Simulation summary

According to GLLB-SC, triclinic C16H4F6P2Se2 (P-1, triclinic) (at 6 gigapascals) has an electron effective mass of 3.09 m_e.